Calculated properties

At the r²SCAN level, Y<sub>2</sub>WN<sub>4</sub> (Fddd, orthorhombic) shows a formation enthalpy of -1.45 eV per atom.
According to TPSS, FrCsBaSrF<sub>6</sub> (F-43m, cubic) (remark: doubtful: it includes the strain energy of another functional's geometry) has a formation enthalpy of -3.36 eV per atom.
According to SevenNet-l3i5 (machine-learned potential), Sc2O2S (C2/c) has a formation enthalpy of -2.97 eV per atom. In experiments on Sc2O2S (hexagonal, P63/mmc), the formation enthalpy is -1828 kJ/mol (298 K).
According to r²SCAN, Al4AsSb3 (I-42m) has a formation enthalpy of -0.34 eV per atom.
At the PET-MAD-S 1.6 (machine-learned potential) level, Fr2KYCl6 (Fm-3m) shows a formation enthalpy of -2.47 eV per atom.
At the HSE level, In4GaP4As (Imm2) shows a formation enthalpy of -0.35 eV per atom.
At the r²SCAN level, CaAgRhH<sub>6</sub> (F-43m, cubic) shows a formation enthalpy of -0.37 eV per atom.
According to SG4, SrMgRh<sub>2</sub>N<sub>2</sub> (P4/mmm, tetragonal) has a formation enthalpy of -0.23 eV per atom.
At the LDA level, MgCd<sub>2</sub>C<sub>3</sub>N<sub>6</sub> (C2/m, monoclinic) shows a formation enthalpy of -0.43 eV per atom.
At the r2SCAN+SOC level, LaInAl<sub>3</sub> (I4mm, tetragonal) shows a formation enthalpy of -0.36 eV per atom.
At the SCAN level, h-ScRuSi (remark: doubtful: it includes the strain energy of another functional's geometry) shows a formation enthalpy of -0.97 eV per atom.
According to r²SCAN, Ta<sub>8</sub>Si<sub>3</sub>Ge (P422, tetragonal) has a formation enthalpy of -0.54 eV per atom.